First-principles data

| Compound | Symmetry | Case | Functional | Result | observed |
|---|---|---|---|---|---|
| TaPtSe4 | #10 | - | r²SCAN+D3(BJ) | formation energy -0.56 eV/atom | - |
| Ba2TiRuO6 | #123 | P4/mmm order with 67% unlike pairs | GAM | calculated band gap E_g 0.00 eV | - |
| ordered Cd0.5Hg0.5S0.5Te0.5 | #156 | +1% biaxial strain in the (11-20) plane | DFT-LDA | frequency of the lowest Γ-point optical mode (negative values denote imaginary frequencies) 24.77 cm^-1 | - |
| C7H7Cl2CuN7 | #2 | - | mTASK | magnetization M 0.04 Bohr magnetons per atom | - |
| Ir3Co2 | #65 | - | GGA-PBEsol | frequency of the lowest Γ-point optical mode (negative values denote imaginary frequencies) 110.4 cm^-1 | - |
| AgCuAuI2Br2 | #40 | - | r2SCAN meta-GGA | formation energy -0.32 eV/atom | - |
| Mg2Ir3Ga | #166 | on the lattice of Mg2Co3Ga | GGA-PBEsol | calculated band gap E_g 0.00 eV | - |
| Hf3NbCN3 | #38 | -1% biaxial strain in the (001) plane | HSE06 hybrid DFT | calculated band gap E_g 0.00 eV | - |
| HfNbCGe | #164 | - | RPA@r²SCAN | formation energy -0.74 eV/atom | - |
| Mg3HgZnS5 | R3m | - | DFT-LDA | calculated band gap E_g 1.21 eV | - |
| Pt4NiCu5 | P4/mmm | -1% biaxial strain in the (001) plane | PET-OMat-S (machine-learned potential) | total energy per atom referenced to zero strain 1.046 meV atom⁻¹; average in-plane stress (tensile positive) -1.254 GPa | - |
| AuIn3Bi3 | I4mm | - | GGA-PBEsol | mean atomic volume 26.3 Å3/atom | - |
| Ti7Mo6 | #166 | - | SevenNet-l3i5 (machine-learned potential) | mean atomic volume 17.0 Å3/atom | - |
| ZnO | #160 | -3% biaxial strain in the (10-10) plane | r2SCAN meta-GGA | hole effective mass (harmonic mean over directions) 0.558 mₑ; total energy per atom referenced to zero strain 12.38 meV atom⁻¹; average in-plane stress (tensile positive) -5.478 GPa | unstrained ZnO (P63mc): hole mass 0.59 m_e (overall value) |
| ZrNbSnS6 | #156 | - | rev-vdW-DF2 | formation energy -1.10 eV/atom | - |
| AgBi2F8 | #12 | at 5 GPa | r2SCAN meta-GGA | lattice constant a 14.03 angstrom; unit-cell edge length b 3.662 angstrom; length of lattice vector c 5.691 angstrom; density 8.185 g/cm^3; ⟨d_NN⟩ 2.286 angstrom; shortest bond length from F to its first coordination sphere 2.204 angstrom | - |